Simulation summary

compound  symmetry  functional  DOS within ~0.4 eV of E_F [states/eV per atom]
TaMo3S8  P-6m2  rev-vdW-DF2  0.187